First-principles data

| Compound | Symmetry | Case | Method | Result |
|---|---|---|---|---|
| orthorhombic RbBa<sub>2</sub>TaNb<sub>2</sub>O<sub>10</sub> | Cmcm | - | DFT-r2SCAN | net magnetic moment μ 0.00 μB per atom |
| Zr6SiBr12 | R-3 | (3-1-21) surface | r²SCAN+rVV10 | surface energy σ 0.29 J m⁻² |